{"compound": "Cu₄Ni₃", "space_group": "R3m", "method": "EAM (force field)", "lowest ω_opt(Γ) (< 0 if imaginary) [1/cm]": 54.75}
{"compound": "wurtzite CdO", "system": "+2% axial strain in the [11-20] direction", "method": "r2SCAN", "lowest ω_opt(Γ) (< 0 if imaginary) [1/cm]": 60.08}
{"compound": "OsTiSr₂O₆", "space_group": "Fm-3m", "method": "PBEsol", "lowest ω_opt(Γ) (< 0 if imaginary) [1/cm]": 26.56}
{"compound": "Cr7Ni", "space_group": "Im-3m", "method": "PBEsol", "remark": "doubtful", "lowest ω_opt(Γ) (< 0 if imaginary) [1/cm]": 134.1}
{"compound": "AuNiZrSi₂", "space_group": "I-4m2", "method": "HSE06", "lowest ω_opt(Γ) (< 0 if imaginary) [1/cm]": 54.32}
{"compound": "Li7Ga", "space_group": "P-1", "method": "PBEsol", "lowest ω_opt(Γ) (< 0 if imaginary) [1/cm]": 107.7}
{"compound": "Mg₃Cd₃S₂Te₄", "space_group": "P3m1", "method": "PBEsol", "lowest ω_opt(Γ) (< 0 if imaginary) [1/cm]": 21.19}
{"compound": "CoMg₄STe₄", "space_group": "I-4", "method": "PET-OMat-S (machine-learned potential)", "lowest ω_opt(Γ) (< 0 if imaginary) [1/cm]": 61.50}
{"compound": "Al₅Ti₄Sc", "space_group": "P4/mmm", "method": "PET-OMat-S (machine-learned potential)", "lowest ω_opt(Γ) (< 0 if imaginary) [1/cm]": 83.33}
{"compound": "Al2TeS4", "space_group": "C2/m", "method": "rev-vdW-DF2", "lowest ω_opt(Γ) (< 0 if imaginary) [1/cm]": 65.49}
{"compound": "Al₅AgCu₄", "space_group": "P4/mmm", "method": "PBEsol", "lowest ω_opt(Γ) (< 0 if imaginary) [1/cm]": 31.36}
{"compound": "CdHg3S2Te2", "space_group": "R3m", "method": "MACE-MPA-0 (machine-learned potential)", "lowest ω_opt(Γ) (< 0 if imaginary) [1/cm]": 19.05}